When barium carbonate (BaCO$_{3}$) in R3m (biaxially strained by -1% in the (0001) plane) is calculated with PBEsol, the calculated E$_{g}$^dir is 4.599 eV.